## CsVO<sub>2</sub>(SeO<sub>3</sub>) in P2<sub>1</sub>, (001) face, O termination above Se and Cs, from the bulk band edges
r²SCAN results
IP: 6.45 eV

## 4H-SiC, Be substitutional on Si adjacent to the F interstitial
r²SCAN results
remark: Be_Si–F_i can rearrange into a lower defect
E(0/-1) - E<sub>VBM</sub>: 0.71 eV
E(-1/-3) - E<sub>VBM</sub>: 2.36 eV

## CsC4O3SF9 in P21
HSE results
computed E<sub>g</sub> (monolayer): 7.58 eV

## SrS3 in Aea2, Br on S's site, site 8b at 0.14 0.17 0.64, in the growth that favours it most
r2SCAN+rVV10 with HSE06 band edges results
remark: further charges may be stable
defect formation energy with E<sub>F</sub> halfway between the VBM and CBM: 0.08 eV

## tetragonal SnP, (110) face, SnP termination above SnP
r²SCAN results
outward displacement of the outermost Sn atoms relative to the slab centre: -0.11 Å
outward displacement of the outermost P atoms relative to the slab centre: -0.02 Å

## Li<sub>2</sub>Mg<sub>2</sub>P<sub>3</sub>O<sub>9</sub>N in P2<sub>1</sub>3, C substitutional on O, site 12b at -0.01 0.63 0.1
r2SCAN with HSE06 band edges results
E(-1/-2) - E<sub>VBM</sub>: 5.27 eV
E<sub>CBM</sub> - E(-1/-2): 2.19 eV

## GaTi<sub>3</sub>N<sub>2</sub> in P6<sub>3</sub>/mmc, isolated Rh impurity
r²SCAN results
remark: it replaces Ga
ΔH<sub>sol</sub> at saturation: 0.81 eV
solute misfit volume: -0.1 Å³ per solute atom

## Ca<sub>2</sub>PdPt<sub>3</sub>Ge<sub>4</sub> in P-4m2, (112) face, PtGe termination above Ca<sub>2</sub>PdPtGe<sub>2</sub>
r²SCAN results
mean in-plane tensile surface stress: 1.2 N/m

## ordered Mg<sub>0.5</sub>Cd<sub>0.5</sub>Te<sub>0.25</sub>Se<sub>0.75</sub> in C2, (101) face, Mg termination above Cd<sub>2</sub>TeSe<sub>3</sub>, from the bulk band edges
r2SCAN+rVV10 results
electron affinity χ: 4.17 eV

## C<sub>13</sub>H<sub>12</sub>Br<sub>2</sub>N<sub>4</sub>OPb in P-1
r2SCAN+rVV10 results
computed smallest direct band-gap energy E<sub>g</sub>,dir: 2.29 eV
computed energy gap including spin-orbit interaction: 2.26 eV

## TiIrSi in Pnma, (001) face, Ti termination above Si
r²SCAN results
outward displacement of the outermost Ti atoms relative to the slab centre: -0.16 Å

## Cl6 Pt1 Rb2 in No. 225, Sr substituting for Rb (Sr(Rb))
r2SCAN+rVV10 with HSE06 band edges results
remark: further charges may be stable
E<sub>ZPL</sub> (hole capture, initial charge 0): 2.10 eV
relaxation energy for hole capture in charge state 0: 0.95 eV
avg. phonon energy (h⁺ capture at q = 0): 25 meV
Huang–Rhys factor S (lower bound, hole capture, q = 0): 38.5
classical hole capture barrier (q = 0): 0.34 eV
free-to-bound emission peak (radiative hole capture, initial q = 0): 1.14 eV

## HP2-SiS<sub>2</sub>, S antisite on the Si site, site 4e at 0.2 0.13 0.66
r2SCAN with HSE06 band edges results
E(+2/+1) - E<sub>VBM</sub>: 0.99 eV
E<sub>CBM</sub> - E(+2/+1): 2.87 eV
E(+1/0) - E<sub>VBM</sub>: 1.16 eV
E<sub>CBM</sub> - E(+1/0): 2.70 eV
E(0/-1) - E<sub>VBM</sub>: 2.34 eV
E<sub>CBM</sub> - E(0/-1): 1.52 eV

## Na<sub>2</sub>PbI<sub>4</sub> in Cmmm, Pb vacancy
r2SCAN+rVV10 with HSE06 band edges results
spectral width of the emission at T = 300 K (e⁻ capture, initial q = -1): 0.60 eV

## Cu<sub>2</sub>ZnSiS<sub>4</sub> in Pmn2<sub>1</sub>, P substitutional on Si
r2SCAN with HSE06 band edges results
full width at half maximum of the emission band at 300 K for hole capture at charge 0: 0.40 eV

## ordered Hg<sub>0.5</sub>Cd<sub>0.25</sub>Zn<sub>0.25</sub>S in I-42m, Cd antisite on the Zn site, in the growth that favours it most
r2SCAN with HSE06 band edges results
formation energy (charge +2, Fermi level at VBM): 0.31 eV
formation energy (charge 0, Fermi level at VBM): 0.08 eV

## Cs<sub>3</sub>YF<sub>6</sub> in I4/mmm, (112) face, F termination above 2 F, from the bulk band edges
HSE results
electron affinity χ: 1.11 eV

## SrZrSi<sub>2</sub>O<sub>7</sub> in P2<sub>1</sub>/c, (100) face, O termination above O and Si, from the bulk band edges
r²SCAN results
electron affinity χ: 2.28 eV

## ordered ZnTe<sub>0.5</sub>Se<sub>0.5</sub> in I-42d, (110) face, Zn termination above TeSe
r2SCAN+rVV10 results
mean in-plane tensile surface stress: 0.4 N/m

## scheelite-type LuVO<sub>4</sub>, (101) face, Lu termination above O, from the bulk band edges
r²SCAN results
IP: 6.32 eV

## alpha-quartz SiO2 in P3221, B on Si's site next to P on Si's site
PBE0 results
binding energy of the complex for (B<sub>Si</sub>–P<sub>Si</sub>)<sup>+1</sup> formed from B<sub>Si</sub><sup>0</sup> + P<sub>Si</sub><sup>+1</sup> (isolated defects minus complex): 0.18 eV
binding energy of the complex for (B<sub>Si</sub>–P<sub>Si</sub>)<sup>0</sup> formed from B<sub>Si</sub><sup>-1</sup> + P<sub>Si</sub><sup>+1</sup> (isolated defects minus complex): 1.35 eV

## Cr<sub>3</sub>Ir in Pm-3n, neutral Cr vacancy, Cr-rich
r²SCAN results
formation energy E<sub>f</sub>: 2.21 eV

## Ba6Mg7F26 in Immm, (011) surface, ending in BaF2 over F, BaF2 and Mg, from the bulk band edges
HSE results
IP: 8.47 eV

## In<sub>2</sub>AlSb<sub>3</sub> in I-4m2, Sn substitutional on In
DD-RSH-CAM results
E(+1/0) - E<sub>VBM</sub>: 1.03 eV
E<sub>CBM</sub> - E(+1/0): 0.00 eV